- a 5-atom Bi cluster on hydroxylated α-Al2O3(0001), with 15.3 bridging OH per nm², lowest form found, unreacted with the surface: r2SCAN+rVV10 (remark: this method missed its lab check) cluster binding energy per atom vs. separated adatoms on the surface (positive = bound) 1.72 eV, ΔE for detaching one adatom to infinite separation on the surface 1.15 eV, cluster binding energy per atom with respect to atoms in vacuum (> 0 if bound) 2.01 eV, splitting energy into 3-atom + 2-atom adsorbed clusters 1.84 eV
- cluster of 3 tin atoms on the tungsten (110) surface with half a monolayer of oxygen ordered (2×1) in threefold hollow sites, lowest-energy geometry found, no chemical reaction with the support: RPBE (remark: the same calculation in r2SCAN+rVV10 missed its lab check) cluster binding energy per atom vs. separated adatoms on the surface (positive = bound) -0.03 eV, ΔE for detaching one adatom to infinite separation on the surface -0.10 eV, cluster binding energy per atom with respect to atoms in vacuum (> 0 if bound) 2.79 eV
- Mn cluster with 2 atoms on a free-standing MoS₂ single layer containing V_S at one in 16 top S sites, lowest-energy geometry found, no chemical reaction with the support: r2SCAN+rVV10 (remark: this method missed its lab check; each separated part has a vacancy of its own; the flat form isn't level) cluster binding energy per atom vs. separated adatoms on the surface (positive = bound) -0.84 eV, ΔE for detaching one adatom to infinite separation on the surface -1.67 eV
- a 2-atom Ir cluster on hydroxylated monoclinic HfO2(-111), with 2.3 terminal OH and 2.3 bridging OH per nm², lowest form found, including any reaction with the surface: HSE06+D3(BJ)//r2SCAN+rVV10 (remark: the same calculation in r2SCAN+rVV10 missed its lab check; it reacts with the surface, and a lower structure may well be missing) cluster binding energy per atom vs. separated adatoms on the surface (positive = bound) 0.26 eV
- Ni_4 on Si(111):CH₃, one CH₃ per outermost Si atom, lowest-energy geometry found, no chemical reaction with the support: DFT (PBEsol) (remark: the same calculation in r2SCAN+rVV10 missed its lab check; an atom lies within the surface; the lowest form lies wholly beneath the top layer; the flat form isn't level) cluster binding energy per atom vs. separated adatoms on the surface (positive = bound) 0.27 eV, energy per metal atom referenced to the bulk phase of the metal 0.23 eV, splitting energy into 2-atom + 2-atom adsorbed clusters 0.88 eV
- a 2-atom Sb cluster on Mo(110), with half a layer of O in threefold hollows (2×1), lowest form found, including any reaction with the surface: DFT (PBEsol) (remark: the same calculation in r2SCAN+rVV10 missed its lab check; it reacts with the surface, and a lower structure may well be missing) cluster binding energy per atom vs. separated adatoms on the surface (positive = bound) 0.29 eV, cluster binding energy per atom with respect to atoms in vacuum (> 0 if bound) 3.89 eV
- a 5-atom Al cluster on β-Si3N4(10-10) with 4.5 NH2 and 4.5 NH per nm², lowest form found, unreacted with the surface: DFT (PBEsol) (remark: the same calculation in r2SCAN+rVV10 missed its lab check; may include a change of the surface itself) cluster binding energy per atom vs. separated adatoms on the surface (positive = bound) 1.20 eV, ΔE for detaching one adatom to infinite separation on the surface 1.17 eV
- In_2 on clean GaAs(110), lowest-energy geometry found, no chemical reaction with the support: DFT (PBEsol) (remark: the same calculation in r2SCAN+rVV10 missed its lab check; the flat form isn't level) cluster binding energy per atom vs. separated adatoms on the surface (positive = bound) 0.19 eV, ΔE for detaching one adatom to infinite separation on the surface 0.37 eV, cluster binding energy per atom with respect to atoms in vacuum (> 0 if bound) 2.26 eV
- a 4-atom Re cluster on monolayer WS2, lowest form found, unreacted with the surface: rev-vdW-DF2 (remark: the same calculation in r2SCAN+rVV10 missed its lab check; the intact adatom is only metastable; rests on an intact structure that is metastable against reacting with the surface) cluster binding energy per atom vs. separated adatoms on the surface (positive = bound) 3.05 eV, ΔE for detaching one adatom to infinite separation on the surface 4.51 eV
- a 6-atom Mg cluster on monolayer h-BN, lowest form found, unreacted with the surface: HSE06+D3(BJ)//r2SCAN+rVV10 (remark: the same calculation in r2SCAN+rVV10 missed its lab check; a larger cell may hold a lower, longer shape) cluster binding energy per atom vs. separated adatoms on the surface (positive = bound) 0.28 eV, cluster binding energy per atom with respect to atoms in vacuum (> 0 if bound) 0.54 eV, splitting energy into 4-atom + 2-atom adsorbed clusters 0.52 eV
- a 3-atom Mn cluster on bare TaC(100), lowest form found, unreacted with the surface: DFT (PBEsol) (remark: the same calculation in r2SCAN+rVV10 missed its lab check; its magnetic state differs between methods) cluster binding energy per atom vs. separated adatoms on the surface (positive = bound) 0.66 eV, ΔE for detaching one adatom to infinite separation on the surface 0.88 eV, cluster binding energy per atom with respect to atoms in vacuum (> 0 if bound) 3.27 eV
- Bi_2 on ML 1T-SnS₂, lowest-energy geometry found, no chemical reaction with the support: r2SCAN+rVV10 (remark: this method missed its lab check; the intact adatom is only metastable) cluster binding energy per atom vs. separated adatoms on the surface (positive = bound) 0.70 eV, ΔE for detaching one adatom to infinite separation on the surface 1.40 eV
- Re_n cluster (n = 6) on a clean wurtzite ZnO(101̄0) slab, lowest-energy geometry found, no chemical reaction with the support: HSE06+D3(BJ)//r2SCAN+rVV10 (remark: the same calculation in r2SCAN+rVV10 missed its lab check; a larger cell may hold a lower, longer shape; rests on an intact structure that is metastable against reacting with the surface) cluster binding energy per atom vs. separated adatoms on the surface (positive = bound) 2.60 eV, cluster binding energy per atom with respect to atoms in vacuum (> 0 if bound) 4.57 eV, splitting energy into 4-atom + 2-atom adsorbed clusters 3.51 eV
- Pd_5 on ML 1T-HfS₂, lowest-energy geometry found, no chemical reaction with the support: rev-vdW-DF2 (remark: the same calculation in r2SCAN+rVV10 missed its lab check) cluster binding energy per atom vs. separated adatoms on the surface (positive = bound) -0.23 eV, ΔE for detaching one adatom to infinite separation on the surface -0.06 eV, energy per metal atom referenced to the bulk phase of the metal 0.85 eV, cluster binding energy per atom with respect to atoms in vacuum (> 0 if bound) 3.17 eV
- a 6-atom In cluster on bare TiC(100), lowest form found, unreacted with the surface: r2SCAN+rVV10 (remark: this method missed its lab check; a larger cell may hold a lower, longer shape) cluster binding energy per atom vs. separated adatoms on the surface (positive = bound) 0.42 eV, ΔE for detaching one adatom to infinite separation on the surface 0.49 eV, cluster binding energy per atom with respect to atoms in vacuum (> 0 if bound) 2.72 eV, splitting energy into 4-atom + 2-atom adsorbed clusters 1.01 eV, splitting energy into 3-atom + 3-atom adsorbed clusters 1.35 eV
- a 4-atom Zn cluster on α-cristobalite SiO2(101) with 4.9 single silanols per nm², lowest form found, unreacted with the surface: HSE06+D3(BJ)//r2SCAN+rVV10 (remark: the same calculation in r2SCAN+rVV10 missed its lab check) cluster binding energy per atom vs. separated adatoms on the surface (positive = bound) 0.09 eV, cluster binding energy per atom with respect to atoms in vacuum (> 0 if bound) 0.37 eV, splitting energy into 2-atom + 2-atom adsorbed clusters 0.22 eV
- Bi_2 on clean MgO(100), lowest-energy geometry found, no chemical reaction with the support: HSE06+D3(BJ)//r2SCAN+rVV10 (remark: the same calculation in r2SCAN+rVV10 missed its lab check) cluster binding energy per atom vs. separated adatoms on the surface (positive = bound) 1.02 eV, ΔE for detaching one adatom to infinite separation on the surface 2.05 eV, cluster binding energy per atom with respect to atoms in vacuum (> 0 if bound) 1.72 eV
- Re_4 on clean NiAl(110), lowest-energy geometry found, no chemical reaction with the support: r2SCAN+rVV10 (remark: this method missed its lab check) cluster binding energy per atom vs. separated adatoms on the surface (positive = bound) 1.67 eV, ΔE for detaching one adatom to infinite separation on the surface 3.10 eV, energy per metal atom referenced to the bulk phase of the metal 2.19 eV, cluster binding energy per atom with respect to atoms in vacuum (> 0 if bound) 5.77 eV, splitting energy into 2-atom + 2-atom adsorbed clusters 3.73 eV
- a 3-atom W cluster on bare hexagonal La2O3(0001), lowest form found, unreacted with the surface: rev-vdW-DF2 (remark: the same calculation in r2SCAN+rVV10 missed its lab check) cluster binding energy per atom vs. separated adatoms on the surface (positive = bound) 2.26 eV, ΔE for detaching one adatom to infinite separation on the surface 3.67 eV, energy per metal atom referenced to the bulk phase of the metal 3.60 eV, cluster binding energy per atom with respect to atoms in vacuum (> 0 if bound) 5.14 eV
- cluster of 4 iron atoms on the otherwise adsorbate-free (110) face of rutile TiO₂, lowest-energy geometry found, no chemical reaction with the support: DFT (PBEsol) (remark: the same calculation in r2SCAN+rVV10 missed its lab check; depends on the slab's thickness) cluster binding energy per atom vs. separated adatoms on the surface (positive = bound) 0.52 eV, ΔE for detaching one adatom to infinite separation on the surface 1.09 eV, energy per metal atom referenced to the bulk phase of the metal 1.78 eV, cluster binding energy per atom with respect to atoms in vacuum (> 0 if bound) 3.88 eV, splitting energy into 2-atom + 2-atom adsorbed clusters 1.85 eV
- 6-atom Zn nucleus on a Ti(0001) substrate, lowest-energy geometry found, no chemical reaction with the support: DFT (PBEsol) (remark: the same calculation in r2SCAN+rVV10 missed its lab check; a larger cell may hold a lower, longer shape; the program warned about an electronic state; the slab's magnetism may be an artefact) cluster binding energy per atom vs. separated adatoms on the surface (positive = bound) 0.13 eV, ΔE for detaching one adatom to infinite separation on the surface 0.21 eV, energy per metal atom referenced to the bulk phase of the metal -0.41 eV, cluster binding energy per atom with respect to atoms in vacuum (> 0 if bound) 1.99 eV, splitting energy into 4-atom + 2-atom adsorbed clusters 0.35 eV, splitting energy into 3-atom + 3-atom adsorbed clusters 0.36 eV
- Co_3 on NH-terminated TiN(111), NH filling every site of the next N layer, lowest-energy geometry found, no chemical reaction with the support: r2SCAN+rVV10 (remark: this method missed its lab check; the intact adatom is only metastable; rests on an intact structure that is metastable against reacting with the surface; an idealized termination) cluster binding energy per atom vs. separated adatoms on the surface (positive = bound) 0.34 eV
- Mn_6 on clean β-Mo₂N(001), lowest-energy geometry found, no chemical reaction with the support: DFT (PBEsol) (remark: the same calculation in r2SCAN+rVV10 missed its lab check; rests on an intact structure that is metastable against reacting with the surface) cluster binding energy per atom vs. separated adatoms on the surface (positive = bound) 0.42 eV, ΔE for detaching one adatom to infinite separation on the surface 0.57 eV, cluster binding energy per atom with respect to atoms in vacuum (> 0 if bound) 3.77 eV, splitting energy into 4-atom + 2-atom adsorbed clusters 0.93 eV, splitting energy into 3-atom + 3-atom adsorbed clusters 1.05 eV
- adsorbed Co_2 cluster on the clean (001) surface of C54-type TiSi₂, putative ground state, reactive adsorption included: RPBE (remark: the same calculation in r2SCAN+rVV10 missed its lab check; may include a change of the surface itself; it reacts with the surface, and a lower structure may well be missing; the thin slab distorts; the surface is metastable, as it has a lower form) cluster binding energy per atom vs. separated adatoms on the surface (positive = bound) 0.11 eV, energy per metal atom referenced to the bulk phase of the metal -0.42 eV, cluster binding energy per atom with respect to atoms in vacuum (> 0 if bound) 4.77 eV
- a 3-atom Re cluster on 4H-SiC(0001), with one H on each top Si atom, lowest form found, including any reaction with the surface: rev-vdW-DF2 (remark: the same calculation in r2SCAN+rVV10 missed its lab check; it reacts with the surface, and a lower structure may well be missing) cluster binding energy per atom vs. separated adatoms on the surface (positive = bound) 1.57 eV, energy per metal atom referenced to the bulk phase of the metal 3.24 eV, cluster binding energy per atom with respect to atoms in vacuum (> 0 if bound) 4.84 eV
- Rh_3 on clean RuAl(110), lowest-energy geometry found, no chemical reaction with the support: r2SCAN+rVV10 (remark: this method missed its lab check; the program warned about an electronic state; the slab's magnetism may be an artefact) cluster binding energy per atom vs. separated adatoms on the surface (positive = bound) 0.25 eV, ΔE for detaching one adatom to infinite separation on the surface 0.58 eV
- Re_2 cluster on monolayer MoTe₂, lowest-energy geometry found, no chemical reaction with the support: DFT (PBEsol) (remark: the same calculation in r2SCAN+rVV10 missed its lab check; an atom lies within the surface; includes the cost of raising sunken adatoms to the surface; rests on an intact structure that is metastable against reacting with the surface) cluster binding energy per atom vs. separated adatoms on the surface (positive = bound) -1.65 eV, ΔE for detaching one adatom to infinite separation on the surface -3.30 eV